## fluorine occupying interstitial sites at the (101) twin boundary of MnP-structured NiSi, 0.99 solute atoms per nm²
r2SCAN results
remark: a lower structure may exist
minimum F-Ni distance: 2.28 Å
additional expansion perpendicular to the boundary plane vs. the clean boundary: 0.09 Å